{"formula": "γ-indium monoselenide", "xc": "PBE+D3", "volume [Å^3/atom]": 30.2}
{"formula": "orthorhombic SnHf2GeO8", "sg": "Immm, #71", "case": "(001)-plane biaxial strain: -1.6%", "xc": "PBE", "maximum first-shell Sn–neighbour separation r_max [Å]": 2.104, "lattice strain perpendicular to the (001) planes [%]": 0.420}
{"formula": "TaWRu2", "sg": "Pmmm", "xc": "PBEsol", "maximum first-shell Ta–neighbour separation r_max [Å]": 2.891}
{"formula": "trigonal B2NP", "sg": "P3m1, #156", "case": "uniaxially strained by +1% along [1-100]", "xc": "BLYP", "volume [Å^3/atom]": 9.2}